Compound, Space group, Functional, Longitudinal speed of sound in a polycrystal [km/s], Transverse speed of sound in a polycrystal [km/s], Elastic Debye temperature [K]
Sc3SnO, "Pm-3m, No. 221", PET-OMAD-S (machine-learned potential), 5.548, 2.964, 384.7